With r²SCAN+rVV10, we obtain for Zr6RuCl15 (space group Im-3m, No. 229) a site moments (Zr) of 0.07 μB and a site moments (Ru) of -0.05 μB.